the reaction Ru(EtCp)2(g) + AlH(CH3)2(g) → RuAl(s) + 14/3 CH3CCH(g) + 5/12 C2H4(g) + 7/6 CH4(g) was studied in r2SCAN+rVV10//rev-vdW-DF2 (remark: this method missed its lab check, putting depositions too far uphill), where its reaction energy without zero-point or thermal corrections equals 6.66 eV, its Gibbs free energy of reaction at 200 °C and 1 bar partial pressure of each gas equals 2.91 eV, its Gibbs free energy of reaction at 300 °C and 1 bar partial pressure of each gas equals 2.19 eV and its Gibbs free energy of reaction at 400 °C and 1 bar partial pressure of each gas equals 1.48 eV.